DFT results

## Co (cobalt) (P63/mmc, #194), (0001) cleavage through a layer of interstitial C, C coverage 4.78 atoms nm⁻² or 1 per 4 primitive 1×1 cells, no net cell charge, cleavage through a 1.98 Å interlayer gap
r²SCAN+rVV10 on rescaled PBEsol geometries results
remark: not checked against measurements
change in unrelaxed cleavage energy per C atom with respect to the pristine crystal: 0.42 eV
critical cleavage stress σc for rigid separation, estimated at the PBEsol peak-stress opening: 39.6 GPa
relative change in maximum cleavage stress compared with the pristine crystal, estimated at the PBEsol peak-stress separation: 7.5 %

## amorphous indium gallium oxide with an atomic In:Ga ratio of 1:1, O atom (bonded to 2 In and 2 Ga; to 1 In and 2 Ga without the defect; 3.62 Å from the defect) at an O vacancy (charge +2; the missing O was bonded to 2 In and 1 Ga; nearest metals In at 2.1 Å, Ga at 2.5 Å, In at 2.6 Å, In at 3.2 Å and In at 3.3 Å)
HSE06 on r²SCAN geometries results
remark: such values missed their lab check; a learned potential made the glass; includes a lasting rearrangement of the glass; the sign means little, as η is near 1
¹⁷O quadrupole coupling constant (C_Q): 2.24 MHz